Simulation summary

## reaction AlH(EtCp)* → AlH* + (EtCp)* on Al/Ni-terminated NiAl(110)
rev-vdW-DF2 results
remark: this method puts whole depositions too far uphill
ΔEr (each adsorbed species calculated separately): 0.37 eV

## *BH3 → *BH2 + *H over Ru(0001)
optB88-vdW//rev-vdW-DF2 results
remark: not checked against measurements
ΔEr (each adsorbed species calculated separately): 0.11 eV

## reaction Ni(Me-amd)2* + H* → Ni(Me-amd)* + HMe-amd* on Ni-terminated δ-Ni2Si(100) (axes b < a < c), HMe-amd: N,N'-dimethylacetamidine, Me-amd: N,N'-dimethylacetamidinate
optB88-vdW//rev-vdW-DF2 results
remark: this method puts whole depositions too far uphill
ΔEr (each adsorbed species calculated separately): -0.36 eV

## reaction H2* → 2 H* on Si-terminated CoSi2(111) precovered with 13.5 Si per nm², 1.12 nm² cell
optB88-vdW//rev-vdW-DF2 results
remark: not checked against measurements
ΔEr (each adsorbed species calculated separately): -0.72 eV

## clean GaAs (110), reaction Sb (adatom) + As (top layer) → Sb (top layer) + As (adatom) (an adatom's exchange into the top layer), 1.35 nm² cell
RPBE//r2SCAN+rVV10 results
remark: not checked against measurements
reaction energy: 0.52 eV

## surface reaction Ir(cyclo[CCHCHCHCH])(C2H4)2_ads → Ir(C2H4)2_ads + cyclo[CCHCHCHCH]_ads on Ir(111)
rev-vdW-DF2 results
remark: this method puts whole depositions too far uphill
ΔEr (each adsorbed species calculated separately): 0.58 eV

## reaction Rh(acac)3* → Rh(CH3C(O)CC(CH3)O)(acac)2* + H* on Al/Rh-terminated RhAl(110), acac: acetylacetonate
optB88-vdW//rev-vdW-DF2 results
remark: this method puts whole depositions too far uphill; the surface itself rearranges; close to its periodic image, so may depend on the cell's size
ΔEr (each adsorbed species calculated separately): -2.45 eV

## hexagonal La2O3(0001) surface with a hydroxyl density of 10.0 OH/nm², reaction O-H* + SiMe3(NMe2) → O-SiMe3* + HNMe2 (SiMe3(NMe2) = (dimethylamino)trimethylsilane), 1.20 nm² cell
ωB97M-V//r2SCAN+rVV10 results
remark: not checked against measurements; the slab has a lower form; the surface has many forms, and lower ones may exist
adsorbed-product state energy with respect to the isolated reactants: -1.78 eV
reaction energy from the separated reactants to the separated products: -1.13 eV
E_des of the gaseous product: 0.65 eV

## reaction CH3C(CH2)NC* + O* → CH3C(CH)NC* + OH* on the Ni(111) surface
r2SCAN+rVV10//rev-vdW-DF2 results
remark: not checked against measurements
ΔEr (each adsorbed species calculated separately): -0.09 eV

## SiFCH3* → CH3* + SiF* on Si-terminated tetragonal MoSi2(112)
rev-vdW-DF2 results
remark: not checked against measurements; the surface itself rearranges
ΔEr (each adsorbed species calculated separately): -0.08 eV

## amorphous Al2O3 with 7.2 OH/nm², reaction [C5H7O2]* + Mo(cht)(CO)3 → [C5H7O2]Mo(cht)(CO)2* + CO (Mo(cht)(CO)3 = tricarbonyl(cycloheptatriene)molybdenum) at a full inhibitor layer of acetylacetone (enol) (bound by Hacac + OH* → C5H7O2* + H2O; 3.6 per nm²), 1.11 nm² cell
rev-vdW-DF2//r2SCAN+rVV10 results
remark: not checked against measurements; one patch of a glass that a learned potential made; the slab has a lower form
adsorbed-product state energy with respect to the isolated reactants: 0.97 eV

## Si(111) capped by a monolayer of F, one on each topmost Si, etch step (*Si)3SiF + H(g) → (*Si)2SiHF + *Si• (H• breaking the Si-Si back bond), 1.15 nm² cell
HSE06-D3(BJ)//r2SCAN+rVV10 results
remark: not checked against measurements; its electronic state is in doubt
reaction energy relative to the separated reactants: -0.83 eV

## *CO2 → *CO + *O on Rh(111) predosed with oxygen to 9.9 atoms nm⁻², 1.01 nm² cell
RPBE//rev-vdW-DF2 results
remark: not checked against measurements; the layer rearranges into a higher form than its reference, and a lower one may exist; the search may have missed a lower arrangement of the layer
ΔEr (each adsorbed species calculated separately): 1.97 eV

## elementary step CHCHC* → CHC* + CH* on Si-terminated PtSi(011) (b < a < c setting)
r2SCAN+rVV10//rev-vdW-DF2 results
remark: not checked against measurements; the surface itself rearranges
ΔEr (each adsorbed species calculated separately): 0.56 eV

## carbon-doped oxide (SiCOH) with two CH3 for every three Si (amorphous Si27C18O45H54 model), reaction Si-CH3 + HF → Si-F + CH4 of one molecule with one Si-CH3 bond, at one 1.83 Å bond picked for a low transition state, with the attacked Si bonded to 3 O and 1 C, and the leaving C to 3 H and 1 Si at angles of 109°, 110° and 113° to the bond
r2SCAN+rVV10 results
remark: this method missed its lab check on reaction energies; the glass is a bond-switching model
reaction energy (relative to the gas-phase molecule and pristine glass, by-product in the gas phase, negative if exothermic): -1.58 eV

## bare W(110), reaction Si(OH)(OtBu)3 → Si(OtBu)3* + OH* (Si(OH)(OtBu)3 = tris(tert-butoxy)(hydroxy)silane), 1.13 nm² cell
r2SCAN+rVV10 results
remark: not checked against measurements
adsorbed-product state energy with respect to the isolated reactants: -2.61 eV

## breakdown of CHCCCHO already adsorbed on molybdenum (110) into CCCHO* and CH*
RPBE//rev-vdW-DF2 results
remark: not checked against measurements
ΔEr (each adsorbed species calculated separately): -0.49 eV

## the reaction W(CO)3* → W(CO)2* + CO* on Si-terminated tetragonal WSi2(112)
rev-vdW-DF2 results
remark: this method puts whole depositions too far uphill
ΔEr (each adsorbed species calculated separately): 0.47 eV

## amorphous Si3N4 with 4.3 NH2 and 4.3 NH per nm², etch step (*N)2(*NH)SiF + H2O(g) → (*N)(*NH)SiF(OH) + *NH (H2O breaking the Si-N back bond (to *N)), at the Si that starts bonded to F at 1.61, N at 1.70, N at 1.78 and N at 1.82 Å, whose 1.82 Å bond breaks, 1.16 nm² cell
HSE06-D3(BJ)//r2SCAN+rVV10 results
remark: not checked against measurements; its edge-sharing tetrahedra may be unusually reactive; one patch of a glass that a learned potential made; one site of one small amorphous model; the surface is metastable, as it has a lower form
product energy relative to the separated reactants: -1.95 eV

## amorphous HfO2, reaction Hf-O + H2O → Hf-OH + H-O of one molecule with one Hf-O bond, at one 1.92 Å bond picked for a low transition state and for a low product, with the attacked Hf bonded to 7 O, and the leaving O to 2 Hf at an angle of 113° to the bond
r2SCAN+rVV10 results
remark: this method missed its lab check on reaction energies; a learned potential made the glass; other bonds change too; the search is unsure in glasses with a metal; the attacked bond doesn't fully break
reaction energy relative to the gas-phase molecule and the pristine glass (negative = exothermic): -1.42 eV

## CH3NCCH2* → CH2CNCH2* + H* step on the Si-terminated IrSi(011) slab (axes b < a < c)
r2SCAN+rVV10//rev-vdW-DF2 results
remark: not checked against measurements
ΔEr (each adsorbed species calculated separately): 0.79 eV

## the reaction SiClI3* → SiClI2* + I* on Si-terminated Mo3Si(110)
optB88-vdW//rev-vdW-DF2 results
remark: not checked against measurements
ΔEr (each adsorbed species calculated separately): -0.56 eV

## clean (111) surface of copper, reaction [CH3O3S]* + Ru(tmm)(CO)3 → [CH3O3S]Ru(tmm)(CO)2* + CO (Ru(tmm)(CO)3 = tricarbonyl(trimethylenemethane)ruthenium) at a full inhibitor layer of methanesulfonic acid (bound by MeSO3H → CH3SO3* + ½ H2; 5.4 per nm²), 1.48 nm² cell
r2SCAN+rVV10 results
remark: not checked against measurements; the reference layer relaxed to a lower form
adsorbed-product state energy with respect to the isolated reactants: 0.95 eV
reaction energy from the separated reactants to the separated products: 1.12 eV

## the reaction HfCl3* → HfCl2* + Cl* on Hf/N-terminated HfN(100)
rev-vdW-DF2 results
remark: this method puts whole depositions too far uphill; the program warned about an electronic state
ΔEr (each adsorbed species calculated separately): -0.12 eV

## surface reaction Al(C2H5)3Cl_ads → Al(C2H5)3_ads + Cl_ads on Al3Sc(111), Al/Sc termination
optB88-vdW//rev-vdW-DF2 results
remark: this method puts whole depositions too far uphill
ΔEr (each adsorbed species calculated separately): -0.40 eV

## reaction Ni(CH2CHCH2)(Cp)* → Ni(CH2CCH2)(Cp)* + H* on Si-terminated NiSi2(111)
optB88-vdW//rev-vdW-DF2 results
remark: this method puts whole depositions too far uphill
ΔEr (each adsorbed species calculated separately): -0.45 eV

## reaction Al(CH2CHCH2)(N(CH3)2)2* → Al(N(CH3)2)2* + CH2CHCH2* on Al/Co-terminated CoAl(110)
r2SCAN+rVV10//rev-vdW-DF2 results
remark: this method puts whole depositions too far uphill; the program warned about an electronic state; the slab's lower magnetic state isn't used
ΔEr (each adsorbed species calculated separately): -0.21 eV

## dissociation of adsorbed SiH3F into adsorbed SiH3 and adsorbed F on the Ru/Si-terminated (110) surface of CsCl-type RuSi
optB88-vdW//rev-vdW-DF2 results
remark: not checked against measurements
ΔEr (each adsorbed species calculated separately): 0.43 eV

## CHCHCHCHC* → CHCHCHC* + CH* on the Si-terminated TiSi(210) surface (b < c < a)
optB88-vdW//rev-vdW-DF2 results
remark: not checked against measurements
ΔEr (each adsorbed species calculated separately): 0.01 eV

## clean (111) face of In2O3 in the bixbyite structure, etch step HF(g) → F (on 2 In) + H (on 1 O) (HF splitting its H-F bond, starting over In and O), 1.78 nm² cell
RPBE//r2SCAN+rVV10 results
remark: not checked against measurements
product energy relative to the separated reactants: -1.47 eV

## reaction Ta((CH3)3CN)(N(CH3)2)3(NH2)* → Ta((CH3)3CN)(N(CH3)2)3(NH)* + H* on N-terminated ε-TaN(10-11)
optB88-vdW//rev-vdW-DF2 results
remark: this method puts whole depositions too far uphill
ΔEr (each adsorbed species calculated separately): -1.21 eV

## CCHCHCHC(ads) → CHCHC(ads) + CHC(ads) on Al3Ti(110) with Al termination
RPBE//rev-vdW-DF2 results
remark: not checked against measurements
ΔEr (each adsorbed species calculated separately): 0.49 eV